Simulation summary

crystal  system  method  remark  intensity-weighted band centre (harmonic) [cm⁻¹]
α-cristobalite SiO2(101) with 4.9 single silanols per nm²  band of the antisymmetric C-H stretch of CH3 bonded to C (4 modes per cell) at the reacting site after the step O-H* + Hf(MeCp)2Me(OMe) → O-Hf(MeCp)2Me* + MeOH, 1.6 nm² cell  rev-vdW-DF2  such values missed their lab check in r2SCAN+rVV10; the product may have lower forms  3007